RPBE gives a single Ir adatom at a B step (with a triangular microfacet), with Sb in every second site of its edge, of Ir(111) (remark: the same calculation in r2SCAN+rVV10 missed its lab check on barriers; the adatom is metastable, as it's lower once it enters or rearranges the surface; the added element's arrangement is assumed) a hopping barrier on the upper terrace of 0.321 eV, a hopping barrier along the step's foot of 0.741 eV, a barrier for descending the step by a hop, from its upper edge of 0.954 eV, a Ehrlich-Schwoebel barrier by a hop (descent saddle less terrace saddle) of 0.590 eV, a barrier for descending the step by exchange, from its upper edge of 0.532 eV and a Ehrlich-Schwoebel barrier by exchange (descent saddle less terrace saddle) of 0.167 eV.
DFT (PBEsol) predicts that a single Mo adatom at a close-packed step of Rh(100) (remark: the same calculation in r2SCAN+rVV10 missed its lab check on barriers) has a hopping barrier on the upper terrace of 1.337 eV, a hopping barrier along the step's foot of 1.000 eV, a barrier for descending the step by a hop, from its upper edge of 1.940 eV, a Ehrlich-Schwoebel barrier by a hop (descent saddle less terrace saddle) of 0.933 eV, a barrier for descending the step by exchange, from its upper edge of 0.597 eV and a Ehrlich-Schwoebel barrier by exchange (descent saddle less terrace saddle) of -0.410 eV.
r2SCAN+rVV10 predicts that an isolated Cu adatom at an Zn-alloyed A-type step edge on Cu(111) (Zn in alternate edge sites) (remark: this method missed its lab check on barriers; the added element's arrangement is assumed) has a hopping barrier on the upper terrace of 0.063 eV, a hopping barrier along the step's foot of 0.355 eV, a barrier for descending the step by a hop, from its upper edge of 0.616 eV, a Ehrlich-Schwoebel barrier by a hop (descent saddle less terrace saddle) of 0.546 eV, a barrier for descending the step by exchange, from its upper edge of 0.288 eV and a Ehrlich-Schwoebel barrier by exchange (descent saddle less terrace saddle) of 0.218 eV.
r2SCAN+rVV10 predicts that Ru/Pt(111) (single adatom, B step, triangular microfacet) (remark: this method missed its lab check on barriers; the slab's magnetism may be an artefact) has a hopping barrier on the upper terrace of 0.217 eV, a hopping barrier along the step's foot of 0.685 eV, a barrier for descending the step by a hop, from its upper edge of 0.663 eV, a Ehrlich-Schwoebel barrier by a hop (descent saddle less terrace saddle) of 0.459 eV, a barrier for descending the step by exchange, from its upper edge of 0.310 eV and a Ehrlich-Schwoebel barrier by exchange (descent saddle less terrace saddle) of 0.106 eV.
DFT (PBEsol) predicts that a single ruthenium adatom at a B step with a triangular microfacet on Ru(0001), with Mn in every third edge site (remark: the same calculation in r2SCAN+rVV10 missed its lab check on barriers; a lower route may have been missed; functionals disagree on its spin; the added element's arrangement is assumed) has a hopping barrier on the upper terrace of 0.743 eV.
r2SCAN+rVV10 gives a single W adatom at a close-packed step of Mo(110) (remark: this method missed its lab check on barriers; the slab's magnetism may be an artefact) a hopping barrier on the upper terrace of 0.739 eV, a hopping barrier along the step's foot of 0.752 eV, a barrier for descending the step by a hop, from its upper edge of 1.885 eV, a Ehrlich-Schwoebel barrier by a hop (descent saddle less terrace saddle) of 1.619 eV, a barrier for descending the step by exchange, from its upper edge of 0.656 eV and a Ehrlich-Schwoebel barrier by exchange (descent saddle less terrace saddle) of 0.389 eV.
r2SCAN+rVV10 gives a single Ru adatom at a close-packed step of Ta(110) (remark: this method missed its lab check on barriers; the program warned about an electronic state; the slab's magnetism may be an artefact) a hopping barrier on the upper terrace of 0.641 eV, a barrier for descending the step by a hop, from its upper edge of 1.901 eV, a Ehrlich-Schwoebel barrier by a hop (descent saddle less terrace saddle) of 1.202 eV, a barrier for descending the step by exchange, from its upper edge of 0.764 eV and a Ehrlich-Schwoebel barrier by exchange (descent saddle less terrace saddle) of 0.065 eV.
r2SCAN+rVV10 gives a single Al adatom at an A step (with a square microfacet), with Ge in every second site of its edge, of Al(111) (remark: this method missed its lab check on barriers; the adatom is metastable, as it's lower once it enters or rearranges the surface; the added element's arrangement is assumed) a hopping barrier on the upper terrace of 0.044 eV, a hopping barrier along the step's foot of 0.455 eV, a barrier for descending the step by a hop, from its upper edge of 0.379 eV, a Ehrlich-Schwoebel barrier by a hop (descent saddle less terrace saddle) of 0.335 eV, a barrier for descending the step by exchange, from its upper edge of 0.166 eV and a Ehrlich-Schwoebel barrier by exchange (descent saddle less terrace saddle) of 0.122 eV.
RPBE gives W/Au(111) (single adatom, B step, triangular microfacet) (remark: the same calculation in r2SCAN+rVV10 missed its lab check on barriers; it may sink or react before it hops) a hopping barrier on the upper terrace of 0.112 eV.
r2SCAN+rVV10 gives an Ag monomer at a B step, the kind with triangular microfacets, on Ag(111) (remark: this method missed its lab check on barriers) a hopping barrier on the upper terrace of 0.057 eV, a hopping barrier along the step's foot of 0.322 eV, a barrier for descending the step by a hop, from its upper edge of 0.391 eV, a Ehrlich-Schwoebel barrier by a hop (descent saddle less terrace saddle) of 0.339 eV, a barrier for descending the step by exchange, from its upper edge of 0.172 eV and a Ehrlich-Schwoebel barrier by exchange (descent saddle less terrace saddle) of 0.119 eV.